A neutral Mn vacancy (next to 6 Mn) in Nb3Mn8Si (P3m1) (36-atom cell) was studied in r2SCAN+rVV10 (remark: doubtful), where its density of states N(E) averaged over approximately EF ± 0.4 eV equals 0.849 states/eV per atom, its spin polarization near the Fermi level equals -12.16 %, its M_tot per cell equals 27.63 μ_B and its maximum site-projected spin moment equals 3.061 μ_B.

The (11-20) surface of AgRu (R-3m) (8.1 Å film) was studied in LDA (remark: doubtful: it includes the strain energy of another functional's geometry), where its surface energy γ equals 2.11 J/m^2.

Hf₁₂Zn₁₁CoN₄ (R3m) was studied in r2SCAN, where its lattice parameter a equals 8.432 Å and its cell length c equals 20.58 Å.

Ti2AlN (R3m) was studied in HSE12s, where its density of states N(E) averaged over approximately EF ± 0.4 eV equals 0.348 states/eV per atom.

the (001) pyroxene-type BiGaO₃ surface (9.9-Å-thick slab) was studied in vdW-DF, where its VBM depth below vacuum equals 4.57 eV.

Within HSE06, a neutral oxygen-site vacancy in Zr₆N₂O (Pnnm) (pure-element reservoirs, 36-atom supercell) (remark: doubtful: it includes the strain energy of another functional's geometry) is found to have an E_f of 5.30 eV.

Within PBEsol, hafnium replacing barium in CaC2-type BaO₂ (site fraction 1/16) (remark: doubtful: the cells may differ in a second way, such as a distortion that only some of them made, so their differences needn't come from the stated change) is found to have a M_tot per cell of 2 μ_B and a maximum site-projected spin moment of 0.559 μ_B.

Within LDA, the (100) Cu₂SiSe₃ surface (Imm2) (11.7-Å-thick slab) (remark: doubtful: it includes the strain energy of another functional's geometry) is found to have a surface energy γ of 0.38 J/m^2.